We ran r²SCAN+rVV10 on ordered Hg0.5Zn0.5As2 (P4_1, no. 76) and found that its elastic shear modulus is 28 GPa and its Young's modulus E is 73 GPa.
When CsNiO2 (Cmce, no. 64) is calculated with r²SCAN+U, the elastic shear modulus is 13 GPa and the Young's modulus E is 36 GPa.
We ran r²SCAN on ZrTiMoMn3 (P6_3mc, no. 186) and found that its elastic shear modulus is 68 GPa and its Young's modulus E is 169 GPa.
When K4Fe12O19(OH)2 (C2/m) is calculated with r²SCAN+U, the elastic shear modulus is 43 GPa and the Young's modulus E is 113 GPa.
When CsFe2P4 (Fddd, no. 70) is calculated with r²SCAN, the elastic shear modulus is 44 GPa and the Young's modulus E is 105 GPa.
When Zr2WCrB2N2 (Amm2, no. 38) is calculated with r²SCAN, the elastic shear modulus is 195 GPa and the Young's modulus E is 473 GPa.
When Cs3SI (Pnma) is calculated with r²SCAN, the elastic shear modulus is 4 GPa and the Young's modulus E is 11 GPa.
When CaMg3Hg2Bi4 (P2/m, no. 10) is calculated with r²SCAN+rVV10, the elastic shear modulus is 17 GPa and the Young's modulus E is 46 GPa.
When LiLa3TiO7 (P2_1, no. 4) is calculated with r²SCAN, the elastic shear modulus is 65 GPa and the Young's modulus E is 159 GPa.
We ran r²SCAN on TiTaC2 (R-3m, no. 166) and found that its elastic shear modulus is 223 GPa and its Young's modulus E is 536 GPa.
When PbPuTe2 (R-3m, no. 166) is calculated with r²SCAN+rVV10, the elastic shear modulus is 22.6 GPa and the Young's modulus E is 58 GPa.
We ran r²SCAN on Sc4Fe3CuSn4 (Pm, no. 6) and found that its elastic shear modulus is 45 GPa and its Young's modulus E is 115 GPa.
We ran r²SCAN on MnFe11B24 (Pm, no. 6) and found that its elastic shear modulus is 249 GPa and its Young's modulus E is 595 GPa.
When tin monotelluride (R-3m, no. 166) is calculated with r²SCAN+rVV10, the elastic shear modulus is 17 GPa and the Young's modulus E is 41 GPa. Measurements on SnTe (Fm-3m) find a shear modulus of 19.7 GPa (ultrasonic pulse echo) and a Young's modulus of 51.2 GPa (ultrasonic pulse echo).
When Ca2Fe3O7 (P2_1, no. 4) is calculated with r²SCAN, the elastic shear modulus is 43 GPa and the Young's modulus E is 112 GPa.
We ran r²SCAN+U on CrTi2O6 (P-42_1m, no. 113) and found that its elastic shear modulus is 112 GPa and its Young's modulus E is 290 GPa.
When K2NiF4-type dibarium stannate is calculated with r²SCAN, the elastic shear modulus is 56 GPa and the Young's modulus E is 144 GPa.
When CrFe3B3 (Pnma, no. 62) is calculated with r²SCAN, the elastic shear modulus is 165 GPa and the Young's modulus E is 401 GPa.
When CoIn2Te4 (Cm, no. 8) is calculated with r²SCAN, the elastic shear modulus is 15 GPa and the Young's modulus E is 39 GPa.
When dimolybdenum nitride (Fd-3m, no. 227) is calculated with r²SCAN, the elastic shear modulus is 85 GPa and the Young's modulus E is 236 GPa. In experiments on Mo2N (fcc, Fm-3m), the Young's modulus is 401 GPa (film, nanoindentation).
When Tm3ScS6 (C2/m, no. 12) is calculated with r²SCAN, the elastic shear modulus is 39 GPa and the Young's modulus E is 95 GPa.
We ran r²SCAN on BaCo2O3 (I4_1/amd, no. 141) and found that its elastic shear modulus is 32 GPa and its Young's modulus E is 87 GPa.
When Fe7Co8In (Pm-3m, no. 221) is calculated with r²SCAN, the elastic shear modulus is 112 GPa and the Young's modulus E is 282 GPa.
We ran r²SCAN on SrNi4CuSi3 (Cmcm, no. 63) and found that its elastic shear modulus is 63 GPa and its Young's modulus E is 164 GPa.
We ran r²SCAN on FeThN2 (P4/mmm, no. 123) and found that its elastic shear modulus is 105 GPa and its Young's modulus E is 267 GPa.
When L10-ordered MnGa is calculated with r²SCAN, the elastic shear modulus is 67 GPa and the Young's modulus E is 165 GPa.
We ran r²SCAN on Co2Si3 (P-3m1, no. 164) and found that its elastic shear modulus is 106 GPa and its Young's modulus E is 273 GPa.
We ran r²SCAN on CaCdTe2 (P-421m) and found that its elastic shear modulus is 17 GPa and its Young's modulus E is 44 GPa.
When Sc3WO6 (Ia-3, no. 206) is calculated with r²SCAN+U, the elastic shear modulus is 74 GPa and the Young's modulus E is 196 GPa.
When γ-CuBr (F-43m) is calculated with r²SCAN, the elastic shear modulus is 12 GPa and the Young's modulus E is 32 GPa.
When MgAl2O4 (C2/m) is calculated with r²SCAN, the elastic shear modulus is 38 GPa and the Young's modulus E is 105 GPa. Experimentally, MgAl2O4 (spinel, Fd-3m) has a shear modulus of 108.5 GPa (298 K, isotropic average) and a Young's modulus of 280 GPa (approximate, transparent ceramic).
We ran r²SCAN on Co5Ti7N6 (P4/mmm, no. 123) and found that its elastic shear modulus is 149 GPa and its Young's modulus E is 371 GPa.